formula & space group & functional & result \\
\hline
Co4Pt6Ni2Cu3Au & P1, #1 & MACE-MPA-0 (machine-learned potential) & Hill shear modulus 71.62 GPa; Young's modulus (Voigt–Reuss–Hill average) 192.1 GPa; highest zone-center phonon frequency of the computed cell 241.8 cm⁻¹; ΔH_mix relative to Co2Pt3NiCu2 (C2/m) and Co2Pt3NiAu2 (C2/m) 0.204 meV atom⁻¹; Poisson's ratio (Hill) 0.341; longitudinal sound velocity v_l (polycrystalline) 4.513 km/s \\
ZrTi2N3 & P-62c, #190 & MACE-MPA-0 (machine-learned potential) & Hill shear modulus 101.1 GPa; Young's modulus (Voigt–Reuss–Hill average) 266.4 GPa; highest zone-center phonon frequency of the computed cell 677.0 cm⁻¹; ΔH_mix relative to TiN (P-62m) and ZrN (P-62m) 38.96 meV atom⁻¹; Poisson's ratio (Hill) 0.317; longitudinal sound velocity v_l (polycrystalline) 8.308 km/s \\
Ti7C2N5 & R-3m, #166 & GFN1-xTB (tight binding) & Hill shear modulus 110.7 GPa; Young's modulus (Voigt–Reuss–Hill average) 288.2 GPa; elastic stiffness c11 394.9 GPa; elastic stiffness c12 167.1 GPa; elastic stiffness c13 164.3 GPa; elastic stiffness c33 395.6 GPa \\
In4PAsBiSb & Pm & PET-OMAD-S (machine-learned potential) & Hill shear modulus 18.93 GPa; Young's modulus (Voigt–Reuss–Hill average) 49.96 GPa; highest zone-center phonon frequency of the computed cell 277.0 cm⁻¹; ΔH_mix relative to In4PAsSb2 (Amm2) and In4PAsBi2 (Amm2) 2.021 meV atom⁻¹; Poisson's ratio (Hill) 0.320; longitudinal sound velocity v_l (polycrystalline) 3.463 km/s \\
Mg2NbPd3 & P4/mmm, #123 & PET-MAD-S 1.6 (machine-learned potential) & Hill shear modulus 44.97 GPa; Young's modulus (Voigt–Reuss–Hill average) 118.8 GPa; elastic stiffness c11 161.8 GPa; elastic stiffness c12 70.29 GPa; elastic stiffness c13 97.66 GPa; elastic stiffness c33 136.1 GPa \\
CoAg & P-3m1, #164 & MACE-MPA-0 (machine-learned potential) & Hill shear modulus 44.24 GPa; Young's modulus (Voigt–Reuss–Hill average) 118.5 GPa; elastic stiffness c11 196.2 GPa; elastic stiffness c12 108.6 GPa; elastic stiffness c13 69.56 GPa; elastic stiffness c33 218.4 GPa \\
ZnTaNbN4 & Imma, #74 & MACE-MPA-0 (machine-learned potential) & Hill shear modulus 87.22 GPa; Young's modulus (Voigt–Reuss–Hill average) 226.2 GPa; highest zone-center phonon frequency of the computed cell 660.4 cm⁻¹; Poisson's ratio (Hill) 0.297; longitudinal sound velocity v_l (polycrystalline) 6.231 km/s; S-wave velocity of the polycrystalline material 3.350 km/s \\
BaBePH & P3m1, #156 & DFT-r2SCAN & Hill shear modulus 45.54 GPa; Young's modulus (Voigt–Reuss–Hill average) 109.6 GPa; elastic stiffness c11 122.9 GPa; elastic stiffness c12 27.87 GPa; elastic stiffness c13 34.72 GPa; elastic stiffness c33 114.4 GPa \\
Fe2Co4SiGe3 & Pmm2, #25 & MACE-MPA-0 (machine-learned potential) & Hill shear modulus 67.41 GPa; Young's modulus (Voigt–Reuss–Hill average) 179.0 GPa; highest zone-center phonon frequency of the computed cell 387.8 cm⁻¹; ΔH_mix relative to FeCo2Ge2 (Pmma) and FeCo2Si2 (Pmma) 4.675 meV atom⁻¹; Poisson's ratio (Hill) 0.328; longitudinal sound velocity v_l (polycrystalline) 5.805 km/s \\
TiNbSi4 & C2/m, #12 & MACE-MPA-0 (machine-learned potential) & Hill shear modulus 91.62 GPa; Young's modulus (Voigt–Reuss–Hill average) 231.1 GPa; Poisson's ratio (Hill) 0.261; longitudinal sound velocity v_l (polycrystalline) 7.690 km/s; S-wave velocity of the polycrystalline material 4.374 km/s; Θ_D (elastic) 591.9 K \\
Ni2PdSi4 & Cm, #8 & MACE-MPA-0 (machine-learned potential) & Hill shear modulus 45.41 GPa; Young's modulus (Voigt–Reuss–Hill average) 122.8 GPa; highest zone-center phonon frequency of the computed cell 374.9 cm⁻¹; ΔH_mix relative to Pd3Si4 (C2/m) and Ni3Si4 (C2/m) 41.68 meV atom⁻¹; Poisson's ratio (Hill) 0.352; longitudinal sound velocity v_l (polycrystalline) 5.903 km/s \\
MgHg3O2S2 & C2, #5 & DFT-r2SCAN & Hill shear modulus 12.72 GPa; Young's modulus (Voigt–Reuss–Hill average) 36.08 GPa; ΔH_mix relative to Hg2OS (I-42d) and Mg2OS (I-42d) -8.003 meV atom⁻¹; Poisson's ratio (Hill) 0.418; longitudinal sound velocity v_l (polycrystalline) 3.480 km/s; S-wave velocity of the polycrystalline material 1.307 km/s \\
In2Al2As3Sb & Amm2, #38 & DFT-PBEsol & Hill shear modulus 28.91 GPa; Young's modulus (Voigt–Reuss–Hill average) 74.38 GPa; Poisson's ratio (Hill) 0.286; Vickers hardness predicted by an empirical model 4.366 GPa \\
GaAlNP & Pmc21, #26 & DFT-PBEsol & Hill shear modulus 65.70 GPa; Young's modulus (Voigt–Reuss–Hill average) 167.2 GPa; Poisson's ratio (Hill) 0.272; Vickers hardness predicted by an empirical model 9.920 GPa; longitudinal sound velocity v_l (polycrystalline) 7.330 km/s; S-wave velocity of the polycrystalline material 4.100 km/s \\
In2Ga2AlAs3Sb2 & Cm & MACE-MPA-0+D3(BJ) (machine-learned potential) & Hill shear modulus 22.48 GPa; Young's modulus (Voigt–Reuss–Hill average) 59.58 GPa; highest zone-center phonon frequency of the computed cell 334.6 cm⁻¹; ΔH_mix relative to Ga4AlAs3Sb2 (R3m) and In4AlAs3Sb2 (R3m) 4.996 meV atom⁻¹; Poisson's ratio (Hill) 0.325; Vickers hardness predicted by an empirical model 3.394 GPa \\
Zr3Ti2Al3 & C2, #5 & MACE-MPA-0 (machine-learned potential) & Hill shear modulus 48.23 GPa; Young's modulus (Voigt–Reuss–Hill average) 126.4 GPa; highest zone-center phonon frequency of the computed cell 272.4 cm⁻¹; ΔH_mix relative to Ti5Al3 (Fmmm) and Zr5Al3 (Fmmm) 3.892 meV atom⁻¹; Poisson's ratio (Hill) 0.311; longitudinal sound velocity v_l (polycrystalline) 5.954 km/s \\